Computed values

(311)-oriented Au2HfAl surface (No. 225) / r2SCAN+rVV10 / WF 4.20 eV
LaRhIn2 (No. 63) / r2SCAN+rVV10 / ΔEf -0.77 eV per atom
Sr2CuO2Br (No. 166) / r2SCAN+rVV10 / G-modulus 20 GPa / elastic modulus 55 GPa
inverse perovskite Ba3PbO (Pm-3m) / r2SCAN+rVV10 / magnetic moment 0.00 μB/atom